Au1 Ni5 Zn6 (Cmmm) | r2SCAN | modulus of rigidity: 64.8 GPa | E-modulus: 172 GPa | Poisson's ratio σ: 0.32 | D_calc: 9.97 g/cc | bulk modulus: 163 GPa | universal elastic anisotropy (AU): 1.2
Ca3EuMn2O8 (P4mm) | r2SCAN+U | magnetisation μ0M: 0.016 T | spin polarization of the density of states at the Fermi level: -71 %